First-principles data

DFT-PBEsol run on CoNi4O8 [C2/m], Pt substituting for Ni (site 3 of 3), 1 in 8 (remark: doubtful: the cell isn't fully relaxed) finished: ΔE_sub = 1.35 eV
DFT-r2SCAN run on Li2SnGeS4 [Cm], Sb substituting for Ge, 1 in 4 finished: net spin magnetization integrated over the cell = 1 μB, largest local spin magnetic moment μ_spin = 0.226 μB
SCAN+rVV10 run on YIr6Ge3Si [P-6m2], neutral Ge vacancy, 33-atom cell, from the pure elements (remark: doubtful: it includes the strain energy of another functional's geometry) finished: E_form = 3.87 eV
DFT-r2SCAN run on Ti6MoCo5 [Immm], (001) surface, 6.3 Å film (remark: doubtful) finished: electron work function = 4.25 eV